Calculated properties

Li₂CdSiSeSTe₂ (Cm, No. 8) / LDA (remark: doubtful: it includes the strain energy of another functional's geometry) / energy of mixing from Li2CdSiSe2Te2 and Li2CdSiS2Te2 in the Fmm2 structure: -1.739 meV/atom